the (100) Sc2ZrIn surface (space group I4/mmm, No. 139) (6.6 Å film) was studied in PBEsol, where its workfunction equals 3.48 eV.

Within r2SCAN, a thin (10-10)-oriented layer of KSrBi (about 10 Å thick, with P for the outermost Bi) is found to have a workfunction of 3.11 eV.

Within PBEsol, the (100) Ti2TaGe2 surface (space group P4/mbm, No. 127) (10.2 Å film) is found to have a workfunction of 4.25 eV.

Within HSE06, the (101) surface of ScTi4Rh5 (space group P4/mmm) (11.7 Å film) is found to have a workfunction of 3.59 eV.

the (10-10) PtAg5 surface (space group P-62m, No. 189) (12.8 Å film) was studied in LDA, where its workfunction equals 4.56 eV.

The (11-20) surface of Mo4InGeC2 (space group P-6m2) (7.8 Å film) was studied in PBEsol, where its workfunction equals 4.29 eV.

The (110) surface of RuFeP4 (space group P2/m) (9.7 Å film) was studied in r2SCAN+rVV10, where its workfunction equals 5.06 eV.

A thin (11-20)-oriented layer of Sc2InS (about 9 Å thick (on the ordered crystal's own axes), with O for the outermost S) was studied in r2SCAN, where its workfunction equals 2.92 eV.

A thin (110)-oriented layer of CaScAu4 (about 10 Å thick, with Ag for the outermost Au) was studied in HISS, where its workfunction equals 3.56 eV.

Within r2SCAN, the (010) Au6Ag2In surface (space group C2/m, No. 12) (8.3 Å film) is found to have a workfunction of 4.76 eV.

Within r2SCAN+rVV10, the (100) Sc4Ru3Fe surface (space group I4/mmm, No. 139) (11.2 Å film) is found to have a workfunction of 4.10 eV.

the (110) B2 MgTb surface (8.0 Å film) was studied in r2SCAN, where its workfunction equals 3.54 eV.

Within HSE06, the (100) surface of BaAg2Bi2 (space group P4/nmm) (9.9 Å film) is found to have a workfunction of 3.92 eV.

Within MS-B86bl, the (100) surface of MgRu2Ge2 (space group I4/mmm) (8.4 Å film) is found to have a workfunction of 4.37 eV.

the (010) Mo2N3 surface (space group Cm, No. 8) (12.8 Å film) was studied in PBEsol (remark: doubtful), where its workfunction equals 4.18 eV.

A sheet of TaMoS2Se2 (space group P2/m) (1 layer) was studied in HSE06+D3(BJ) (remark: doubtful), where its workfunction equals 6.04 eV.

the (110) Sc2IrAl surface (space group P4/mmm, No. 123) (4.7 Å film) was studied in r2SCAN, where its workfunction equals 3.79 eV.

Within HSE06, the (10-10) Ta2NbP3 surface (space group R32, No. 155) (4.9 Å film) is found to have a workfunction of 4.37 eV.

Within HSE06, the (10-10) Hf2ZnC surface (space group P63/mmc, No. 194) (14.0 Å film) is found to have a workfunction of 3.81 eV.

Within MS0, the (100) surface of Si2C (space group I-4m2) (9.7 Å film) (remark: doubtful: the k-mesh, or the interpolation on it, may be too coarse) is found to have a workfunction of 4.59 eV.

the (100) TiV5 surface (space group Cmmm, No. 65) (4.3 Å film) was studied in TM, where its workfunction equals 4.46 eV.

A nanosheet of TaPtSe5 (space group Cmcm, No. 63) (2 layers) was studied in MS-B86bl (remark: doubtful), where its workfunction equals 5.27 eV.

the (100) Sr2Ag2In surface (space group C2/c, No. 15) (15.4 Å film) was studied in r2SCAN+D4, where its workfunction equals 2.40 eV.

the (010) Sc6As5Se surface (space group C2/m, No. 12) (17.2 Å film) was studied in r2SCAN, where its workfunction equals 3.95 eV.